## tetragonal PbCe2N2 [I4/mmm]
r2SCAN results
density: 7.67 g/cm³
cohesive energy: 5.41 eV/atom
states at Fermi level: 0.49 per eV per atom

## monoclinic TlNbOBr4 [C2]
r2SCAN+rVV10 results
volume: 27 Å³/atom

## monoclinic B4O5S [P2_1/m]
r2SCAN+rVV10 results
energy of formation: -2.2 eV/atom

## Ca2Pd2Cd [Immm]
r2SCAN results
density: 5.95 g/cm³
energy above competing phases: -22 meV/atom
cohesive energy: 3.36 eV/atom
states at Fermi level: 0.40 per eV per atom